Calculations on a vacancy of Si next to interstitial F in 4H-SiC (space group P63mc) (4H polytype, charge 0, spin 3/2, on the hexagonal site of Si, about Cs symmetry, nucleus: C with 4 Si at 1.87 to 1.89 Å, 2.86 Å from the atom with the most spin, mean of 2 alike) with DFT-HSE06 (remark: a state with opposed spins is lower; not HSE06's ground state) yield a ¹³C hyperfine A-tensor eigenvalue closest to zero of 6.27 MHz, a ¹³C hyperfine tensor eigenvalue with the second-largest absolute value of 6.32 MHz, a largest-magnitude principal component of the carbon-13 HFC tensor of 10.8 MHz and a core-polarization contribution to the ¹³C isotropic hyperfine coupling constant of -1.34 MHz.
Calculations on interstitial O in a stack of amorphous SiO2 between Mo(110) electrodes with 1.8 more O per nm² (3.3 Å inside the electrode from interface 1, 8.9×10¹³ per cm²) with DFT-PBEsol (remark: one site in one model) yield a charge state of the O atom by Bader charge partitioning of -1.25 e.
Calculations on the decomposition of adsorbed SiCl₂N(C(CH₃)(NCH(CH₃)₂))(CH(CH₃)₂) to adsorbed SiClN(C(CH₃)(NCH(CH₃)₂))(CH(CH₃)₂) and an adsorbed chlorine atom on the silicon-terminated (111) surface of CoSi₂ with r²SCAN+rVV10//rev-vdW-DF2 (remark: the same calculation in rev-vdW-DF2 missed its lab check) yield a barrier height from the adsorbed reactant to the transition state of 0.52 eV.
With r²SCAN+rVV10, we obtain for Pt_6 cluster on bare TaN(100) with a distorted cubic structure of the substrate (unreacted with the surface) (remark: this method missed its lab check; the thin slab's layers came apart, and that gain counts as binding; the program warned about an electronic state; the slab's magnetism may be an artefact; a soft, vacancy-free slab, unlike the real crystal) an energy of the heaped or upright form less the flat-lying form of 1.12 eV.
With HSE06+D3(BJ), we obtain for an O dangling bond (backed by two Al) with added H near the interface of amorphous Al2O3 on monolayer MoS2 (1.7 Å into the amorphous Al2O3 from interface 1) (remark: one site in one model; shallow levels aren't counted; a lower structure may be missing) an energetically favored charge state across the whole bandgap of monolayer (ML) MoS₂ of 0.00 e.
With HSE06 on r²SCAN geometries, we obtain for a Ga atom (neighbours O at 1.89, 1.96, 2.04 and 2.07 Å; H at 1.52 Å; nearest metal Ga at 2.86 Å; 1.52 Å from the defect) at interstitial H (charge -1; as H on metal; nearest metals Ga at 1.5 Å, Ga at 2.9 Å, Ga at 2.9 Å, Ga at 3.0 Å and Ga at 3.3 Å) in amorphous Ga2O3 (remark: such values missed their lab check; a learned potential made the glass; usually not the lowest form at this charge) a nuclear quadrupole coupling constant C_Q of ⁷¹Ga of -47.0 MHz and a ηQ of 0.41.
With r²SCAN+rVV10//rev-vdW-DF2, we obtain for CH₂NH₂* dissociation to CHNH₂* + H* on Si-terminated IrSi(011) (cell axes ordered b < a < c) (remark: the same calculation in rev-vdW-DF2 missed its lab check) a barrier height from the adsorbed reactant to the transition state of 0.88 eV.
Calculations on InGaZnO₄ quenched into the amorphous state at 3 K ps⁻¹ (defect-free) with LAK ΔSCF on r²SCAN geometries (remark: such values missed their lab check; a learned potential made the glass) yield a change in the mean binding-energy difference O 1s less Ga 2p (relative to crystalline β-Ga2O3, mean over 7 quenched samples) of -0.23 eV, a change in the mean binding-energy difference O 1s less Ga 2p (relative to crystalline β-Ga2O3, lowest of 7 quenched samples) of -0.29 eV, a change in the mean binding-energy difference O 1s less Ga 2p (relative to crystalline β-Ga2O3, highest of 7 quenched samples) of -0.13 eV, a 1-standard-deviation spread of the change in the mean oxygen 1s minus gallium 2p binding energy difference over 7 quenched samples of 0.06 eV, a change in the mean binding-energy difference O 1s less In 3d (relative to crystalline In2O3, mean over 7 quenched samples) of 0.15 eV and a change in the mean binding-energy difference O 1s less In 3d (relative to crystalline In2O3, lowest of 7 quenched samples) of -0.01 eV.
Calculations on ion-pair production in the gas phase (e + WF₄(OH) → WF₃(OH)⁺ + F⁻ + e) with PBE0-D3(BJ)//ωB97X-D3(BJ) (remark: not checked against measurements) yield a 0 K thermochemical limit for the reaction of 9.77 eV.
Calculations on gaseous AlMe2(GeH3)⁻ (doublet, anion of: (germyl)dimethylaluminium) with ωB97X-D3(BJ) yield a centre-to-ligand Al–C distance of 2.010 angstrom, a distance between Al and Ge of 2.517 angstrom, a θ(C–Al–C) of 111 degrees and a θ_C-Al-Ge of 108 degrees.
Calculations on the reaction N-H* + RuO4 → N-RuO3(OH)* on amorphous Si2N2O with 1.7 NH2, 3.4 OH and 3.4 NH per nm² (1.18 nm² cell) with r²SCAN+rVV10 (remark: its edge-sharing tetrahedra may be unusually reactive; one patch of a glass that a learned potential made; the slab has a lower form) yield a H–O bond length of the newly formed bond in the product of 0.98 angstrom and a Ru–N bond length of the newly formed bond in the product of 1.97 angstrom.
Calculations on the reaction Zr(OCH3)* + 3 F* → Zr vacancy + ZrF3(OCH3)(g) at a top Zr atom (originally bonded to already come out onto the surface, 6.4 Å from its site, and has 6 F) on fluorinated monoclinic ZrO₂(1̄11) surface at a F coverage of 18.0 nm⁻² (in a rebuilt form of the surface, 1.33 nm² cell) with r²SCAN+rVV10 (remark: not checked against measurements; includes a rearrangement of the surface; the surface has many rebuilt forms, and lower ones may exist; the surface is metastable, as it has a lower form) yield an etch product desorption energy of 2.90 eV.